DFT results

According to r2SCAN+rVV10, K2Cu2NpSe4 (C2/m) has an average atomic basin volume of potassium from Bader analysis of 21.1 Å3, an average atomic basin volume of copper from Bader analysis of 14.1 Å3, an average atomic basin volume of neptunium from Bader analysis of 19.9 Å3 and an average atomic basin volume of selenium from Bader analysis of 32.4 Å3.
According to r2SCAN+rVV10, ZnIn2Te4 (No. 121) has an average atomic basin volume of zinc from Bader analysis of 17.4 Å3, an average atomic basin volume of indium from Bader analysis of 24.4 Å3 and an average atomic basin volume of tellurium from Bader analysis of 42.2 Å3.